{"compound": "LN-type ZnSnO3", "method": "HSE06 hybrid DFT", "lattice thermal conductivity along the a axis at 300 K from the Boltzmann transport equation with HSE06 [W m-1 K-1]": 7.37, "κL along b at 300 K (BTE, HSE06) [W m-1 K-1]": 7.37, "κL,c (300 K, BTE, HSE06) [W m-1 K-1]": 8.33, "HSE06 BTE mean free path Λ50 at 50% thermal conductivity accumulation at 300 K [nm]": 55.8, "HSE06-BTE average κ_lat at 300 K with no isotope scattering [W m-1 K-1]": 7.78, "relative contribution of four-phonon processes to the scattering of heat-carrying modes at 300 K, from the Boltzmann transport equation with HSE06 [%]": 14.0}
{"compound": "cristobalite-type PON", "space_group": "I2_12_12_1, No. 24", "method": "HSE06 hybrid DFT", "lattice thermal conductivity along the a axis at 300 K from the Boltzmann transport equation with HSE06 [W m-1 K-1]": 49.74, "κL along b at 300 K (BTE, HSE06) [W m-1 K-1]": 52.98, "κL,c (300 K, BTE, HSE06) [W m-1 K-1]": 42.41, "HSE06 BTE mean free path Λ50 at 50% thermal conductivity accumulation at 300 K [nm]": 46.5, "HSE06-BTE average κ_lat at 300 K with no isotope scattering [W m-1 K-1]": 48.43, "relative contribution of four-phonon processes to the scattering of heat-carrying modes at 300 K, from the Boltzmann transport equation with HSE06 [%]": 11.3}
{"compound": "Ca4CdSe5", "space_group": "R3m, No. 160", "method": "HSE06 hybrid DFT", "lattice thermal conductivity along the a axis at 300 K from the Boltzmann transport equation with HSE06 [W m-1 K-1]": 4.23, "κL along b at 300 K (BTE, HSE06) [W m-1 K-1]": 4.23, "κL,c (300 K, BTE, HSE06) [W m-1 K-1]": 2.23, "HSE06 BTE mean free path Λ50 at 50% thermal conductivity accumulation at 300 K [nm]": 21.9, "HSE06-BTE average κ_lat at 300 K with no isotope scattering [W m-1 K-1]": 3.63, "relative contribution of four-phonon processes to the scattering of heat-carrying modes at 300 K, from the Boltzmann transport equation with HSE06 [%]": 14.6}
{"compound": "Y3GaO6", "space_group": "Cmc2_1, No. 36", "method": "HSE06 hybrid DFT", "lattice thermal conductivity along the a axis at 300 K from the Boltzmann transport equation with HSE06 [W m-1 K-1]": 4.64, "κL along b at 300 K (BTE, HSE06) [W m-1 K-1]": 3.50, "κL,c (300 K, BTE, HSE06) [W m-1 K-1]": 6.22, "HSE06 BTE mean free path Λ50 at 50% thermal conductivity accumulation at 300 K [nm]": 36.6, "HSE06-BTE average κ_lat at 300 K with no isotope scattering [W m-1 K-1]": 4.79, "relative contribution of four-phonon processes to the scattering of heat-carrying modes at 300 K, from the Boltzmann transport equation with HSE06 [%]": 5.8}
{"compound": "Lu2Sn2O7", "space_group": "Fd-3m, No. 227", "method": "HSE06 hybrid DFT", "lattice thermal conductivity along the a axis at 300 K from the Boltzmann transport equation with HSE06 [W m-1 K-1]": 2.20, "κL along b at 300 K (BTE, HSE06) [W m-1 K-1]": 2.20, "κL,c (300 K, BTE, HSE06) [W m-1 K-1]": 2.20, "HSE06 BTE mean free path Λ50 at 50% thermal conductivity accumulation at 300 K [nm]": 21.5, "HSE06-BTE average κ_lat at 300 K with no isotope scattering [W m-1 K-1]": 2.21, "relative contribution of four-phonon processes to the scattering of heat-carrying modes at 300 K, from the Boltzmann transport equation with HSE06 [%]": 20.7}
{"compound": "Y2O2Se", "space_group": "P-3m1, No. 164", "method": "HSE06 hybrid DFT", "lattice thermal conductivity along the a axis at 300 K from the Boltzmann transport equation with HSE06 [W m-1 K-1]": 14.75, "κL along b at 300 K (BTE, HSE06) [W m-1 K-1]": 14.75, "κL,c (300 K, BTE, HSE06) [W m-1 K-1]": 12.86, "HSE06 BTE mean free path Λ50 at 50% thermal conductivity accumulation at 300 K [nm]": 36.8, "HSE06-BTE average κ_lat at 300 K with no isotope scattering [W m-1 K-1]": 14.71, "relative contribution of four-phonon processes to the scattering of heat-carrying modes at 300 K, from the Boltzmann transport equation with HSE06 [%]": 5.1}
{"compound": "GdInO3", "space_group": "P6_3cm, No. 185", "method": "HSE06 hybrid DFT", "remark": "without scattering by spins", "lattice thermal conductivity along the a axis at 300 K from the Boltzmann transport equation with HSE06 [W m-1 K-1]": 10.79, "κL along b at 300 K (BTE, HSE06) [W m-1 K-1]": 10.79, "κL,c (300 K, BTE, HSE06) [W m-1 K-1]": 12.08, "HSE06-BTE average κ_lat at 300 K with no isotope scattering [W m-1 K-1]": 11.27, "largest eigenvalue of the κl tensor at 300 K (HSE06 + BTE) [W m-1 K-1]": 12.08}
{"compound": "Li2Si2O5", "space_group": "Ccc2, No. 37", "method": "HSE06 hybrid DFT", "lattice thermal conductivity along the a axis at 300 K from the Boltzmann transport equation with HSE06 [W m-1 K-1]": 8.00, "κL along b at 300 K (BTE, HSE06) [W m-1 K-1]": 6.44, "κL,c (300 K, BTE, HSE06) [W m-1 K-1]": 10.24, "HSE06 BTE mean free path Λ50 at 50% thermal conductivity accumulation at 300 K [nm]": 59.0, "HSE06-BTE average κ_lat at 300 K with no isotope scattering [W m-1 K-1]": 8.28, "relative contribution of four-phonon processes to the scattering of heat-carrying modes at 300 K, from the Boltzmann transport equation with HSE06 [%]": 15.3}
{"compound": "Ag2CdSiTeSe3", "space_group": "Cm", "method": "HSE06 hybrid DFT", "lattice thermal conductivity along the a axis at 300 K from the Boltzmann transport equation with HSE06 [W m-1 K-1]": 0.89, "κL along b at 300 K (BTE, HSE06) [W m-1 K-1]": 0.89, "κL,c (300 K, BTE, HSE06) [W m-1 K-1]": 0.80, "HSE06 BTE mean free path Λ50 at 50% thermal conductivity accumulation at 300 K [nm]": 56.1, "HSE06-BTE average κ_lat at 300 K with no isotope scattering [W m-1 K-1]": 0.88, "relative contribution of four-phonon processes to the scattering of heat-carrying modes at 300 K, from the Boltzmann transport equation with HSE06 [%]": 23.0}
{"compound": "LiSbO3", "space_group": "Pnna, No. 52", "method": "HSE06 hybrid DFT", "lattice thermal conductivity along the a axis at 300 K from the Boltzmann transport equation with HSE06 [W m-1 K-1]": 3.33, "κL along b at 300 K (BTE, HSE06) [W m-1 K-1]": 3.54, "κL,c (300 K, BTE, HSE06) [W m-1 K-1]": 4.27, "HSE06 BTE mean free path Λ50 at 50% thermal conductivity accumulation at 300 K [nm]": 27.3, "HSE06-BTE average κ_lat at 300 K with no isotope scattering [W m-1 K-1]": 3.74, "relative contribution of four-phonon processes to the scattering of heat-carrying modes at 300 K, from the Boltzmann transport equation with HSE06 [%]": 20.4}
{"compound": "CaGe4O9", "space_group": "C2, No. 5", "method": "HSE06 hybrid DFT", "lattice thermal conductivity along the a axis at 300 K from the Boltzmann transport equation with HSE06 [W m-1 K-1]": 4.10, "κL along b at 300 K (BTE, HSE06) [W m-1 K-1]": 3.14, "κL,c (300 K, BTE, HSE06) [W m-1 K-1]": 7.77, "HSE06 BTE mean free path Λ50 at 50% thermal conductivity accumulation at 300 K [nm]": 22.9, "HSE06-BTE average κ_lat at 300 K with no isotope scattering [W m-1 K-1]": 4.79, "relative contribution of four-phonon processes to the scattering of heat-carrying modes at 300 K, from the Boltzmann transport equation with HSE06 [%]": 5.5}
{"compound": "MgZn4Te5", "space_group": "P3m1, No. 156", "method": "HSE06 hybrid DFT", "lattice thermal conductivity along the a axis at 300 K from the Boltzmann transport equation with HSE06 [W m-1 K-1]": 11.60, "κL along b at 300 K (BTE, HSE06) [W m-1 K-1]": 11.60, "κL,c (300 K, BTE, HSE06) [W m-1 K-1]": 7.40, "HSE06 BTE mean free path Λ50 at 50% thermal conductivity accumulation at 300 K [nm]": 246.0, "HSE06-BTE average κ_lat at 300 K with no isotope scattering [W m-1 K-1]": 10.56, "relative contribution of four-phonon processes to the scattering of heat-carrying modes at 300 K, from the Boltzmann transport equation with HSE06 [%]": 15.7}
{"compound": "CdGa4Sb4Se", "space_group": "R3m, No. 160", "method": "HSE06 hybrid DFT", "lattice thermal conductivity along the a axis at 300 K from the Boltzmann transport equation with HSE06 [W m-1 K-1]": 13.09, "κL along b at 300 K (BTE, HSE06) [W m-1 K-1]": 13.09, "κL,c (300 K, BTE, HSE06) [W m-1 K-1]": 8.12, "HSE06 BTE mean free path Λ50 at 50% thermal conductivity accumulation at 300 K [nm]": 154.9, "HSE06-BTE average κ_lat at 300 K with no isotope scattering [W m-1 K-1]": 11.65, "relative contribution of four-phonon processes to the scattering of heat-carrying modes at 300 K, from the Boltzmann transport equation with HSE06 [%]": 16.6}
{"compound": "Ga2SiTe", "space_group": "I-42d, No. 122", "method": "HSE06 hybrid DFT", "lattice thermal conductivity along the a axis at 300 K from the Boltzmann transport equation with HSE06 [W m-1 K-1]": 11.69, "κL along b at 300 K (BTE, HSE06) [W m-1 K-1]": 11.69, "κL,c (300 K, BTE, HSE06) [W m-1 K-1]": 10.17, "HSE06 BTE mean free path Λ50 at 50% thermal conductivity accumulation at 300 K [nm]": 150.1, "HSE06-BTE average κ_lat at 300 K with no isotope scattering [W m-1 K-1]": 11.53, "relative contribution of four-phonon processes to the scattering of heat-carrying modes at 300 K, from the Boltzmann transport equation with HSE06 [%]": 9.5}
{"compound": "CuAu-ordered InAlAs2", "space_group": "P-4m2, No. 115", "method": "HSE06 hybrid DFT", "lattice thermal conductivity along the a axis at 300 K from the Boltzmann transport equation with HSE06 [W m-1 K-1]": 28.59, "κL along b at 300 K (BTE, HSE06) [W m-1 K-1]": 28.59, "κL,c (300 K, BTE, HSE06) [W m-1 K-1]": 21.18, "HSE06 BTE mean free path Λ50 at 50% thermal conductivity accumulation at 300 K [nm]": 221.8, "HSE06-BTE average κ_lat at 300 K with no isotope scattering [W m-1 K-1]": 26.19, "relative contribution of four-phonon processes to the scattering of heat-carrying modes at 300 K, from the Boltzmann transport equation with HSE06 [%]": 13.1}
{"compound": "LaAgZnAs2", "space_group": "P3m1", "method": "HSE06 hybrid DFT", "lattice thermal conductivity along the a axis at 300 K from the Boltzmann transport equation with HSE06 [W m-1 K-1]": 2.26, "κL along b at 300 K (BTE, HSE06) [W m-1 K-1]": 2.26, "κL,c (300 K, BTE, HSE06) [W m-1 K-1]": 1.18, "HSE06 BTE mean free path Λ50 at 50% thermal conductivity accumulation at 300 K [nm]": 21.1, "HSE06-BTE average κ_lat at 300 K with no isotope scattering [W m-1 K-1]": 1.90, "relative contribution of four-phonon processes to the scattering of heat-carrying modes at 300 K, from the Boltzmann transport equation with HSE06 [%]": 12.1}
{"compound": "ScCrTeO6", "space_group": "P-31c, No. 163", "method": "HSE06 hybrid DFT", "remark": "without scattering by spins", "lattice thermal conductivity along the a axis at 300 K from the Boltzmann transport equation with HSE06 [W m-1 K-1]": 15.21, "κL along b at 300 K (BTE, HSE06) [W m-1 K-1]": 15.21, "κL,c (300 K, BTE, HSE06) [W m-1 K-1]": 10.55, "HSE06-BTE average κ_lat at 300 K with no isotope scattering [W m-1 K-1]": 13.90, "largest eigenvalue of the κl tensor at 300 K (HSE06 + BTE) [W m-1 K-1]": 15.21}
{"compound": "MgCd4S5", "space_group": "I-4, No. 82", "method": "HSE06 hybrid DFT", "lattice thermal conductivity along the a axis at 300 K from the Boltzmann transport equation with HSE06 [W m-1 K-1]": 9.86, "κL along b at 300 K (BTE, HSE06) [W m-1 K-1]": 9.86, "κL,c (300 K, BTE, HSE06) [W m-1 K-1]": 8.48, "HSE06 BTE mean free path Λ50 at 50% thermal conductivity accumulation at 300 K [nm]": 269.5, "HSE06-BTE average κ_lat at 300 K with no isotope scattering [W m-1 K-1]": 9.62, "4-phonon to total scattering rate ratio τ_4ph⁻¹/τ_tot⁻¹ for heat-carrying modes at 300 K (HSE06) [%]": 17.1}
{"compound": "wurtzite GaAs", "space_group": "P6_3mc, No. 186", "method": "HSE06 hybrid DFT", "lattice thermal conductivity along the a axis at 300 K from the Boltzmann transport equation with HSE06 [W m-1 K-1]": 38.52, "κL along b at 300 K (BTE, HSE06) [W m-1 K-1]": 38.52, "κL,c (300 K, BTE, HSE06) [W m-1 K-1]": 37.64, "HSE06 BTE mean free path Λ50 at 50% thermal conductivity accumulation at 300 K [nm]": 162.0, "HSE06-BTE average κ_lat at 300 K with no isotope scattering [W m-1 K-1]": 39.05, "relative contribution of four-phonon processes to the scattering of heat-carrying modes at 300 K, from the Boltzmann transport equation with HSE06 [%]": 10.0, "lab value": "GaAs (F-43m): thermal conductivity 0.46 W/(cm K) (high resistivity), thermal conductivity 0.46 W/(cm K), or 46 W/(m K) (300 K)"}
{"compound": "La2SeS2", "space_group": "P-3m1, No. 164", "method": "HSE06 hybrid DFT", "lattice thermal conductivity along the a axis at 300 K from the Boltzmann transport equation with HSE06 [W m-1 K-1]": 2.54, "κL along b at 300 K (BTE, HSE06) [W m-1 K-1]": 2.54, "κL,c (300 K, BTE, HSE06) [W m-1 K-1]": 2.71, "HSE06 BTE mean free path Λ50 at 50% thermal conductivity accumulation at 300 K [nm]": 16.7, "HSE06-BTE average κ_lat at 300 K with no isotope scattering [W m-1 K-1]": 2.61, "4-phonon to total scattering rate ratio τ_4ph⁻¹/τ_tot⁻¹ for heat-carrying modes at 300 K (HSE06) [%]": 10}
{"compound": "orthorhombic MgSnN2", "method": "HSE06 hybrid DFT", "lattice thermal conductivity along the a axis at 300 K from the Boltzmann transport equation with HSE06 [W m-1 K-1]": 45.35, "κL along b at 300 K (BTE, HSE06) [W m-1 K-1]": 45.38, "κL,c (300 K, BTE, HSE06) [W m-1 K-1]": 47.57, "HSE06 BTE mean free path Λ50 at 50% thermal conductivity accumulation at 300 K [nm]": 403.2, "HSE06-BTE average κ_lat at 300 K with no isotope scattering [W m-1 K-1]": 50.70, "relative contribution of four-phonon processes to the scattering of heat-carrying modes at 300 K, from the Boltzmann transport equation with HSE06 [%]": 2.4}
{"compound": "Rb3AuPb4", "space_group": "Pmmn, No. 59", "method": "HSE06 hybrid DFT", "lattice thermal conductivity along the a axis at 300 K from the Boltzmann transport equation with HSE06 [W m-1 K-1]": 0.25, "κL along b at 300 K (BTE, HSE06) [W m-1 K-1]": 0.23, "κL,c (300 K, BTE, HSE06) [W m-1 K-1]": 0.58, "HSE06 BTE mean free path Λ50 at 50% thermal conductivity accumulation at 300 K [nm]": 11.0, "HSE06-BTE average κ_lat at 300 K with no isotope scattering [W m-1 K-1]": 0.35, "relative contribution of four-phonon processes to the scattering of heat-carrying modes at 300 K, from the Boltzmann transport equation with HSE06 [%]": 15.3}
{"compound": "Magnéli phase V4O7", "method": "HSE06 hybrid DFT", "remark": "without scattering by spins", "lattice thermal conductivity along the a axis at 300 K from the Boltzmann transport equation with HSE06 [W m-1 K-1]": 11.59, "κL along b at 300 K (BTE, HSE06) [W m-1 K-1]": 11.67, "κL,c (300 K, BTE, HSE06) [W m-1 K-1]": 12.22, "HSE06-BTE average κ_lat at 300 K with no isotope scattering [W m-1 K-1]": 12.06, "largest eigenvalue of the κl tensor at 300 K (HSE06 + BTE) [W m-1 K-1]": 13.85}
{"compound": "corundum-type Mg4Nb2O9", "method": "HSE06 hybrid DFT", "lattice thermal conductivity along the a axis at 300 K from the Boltzmann transport equation with HSE06 [W m-1 K-1]": 6.95, "κL along b at 300 K (BTE, HSE06) [W m-1 K-1]": 6.95, "κL,c (300 K, BTE, HSE06) [W m-1 K-1]": 7.47, "HSE06 BTE mean free path Λ50 at 50% thermal conductivity accumulation at 300 K [nm]": 40.9, "HSE06-BTE average κ_lat at 300 K with no isotope scattering [W m-1 K-1]": 7.20, "relative contribution of four-phonon processes to the scattering of heat-carrying modes at 300 K, from the Boltzmann transport equation with HSE06 [%]": 5.3}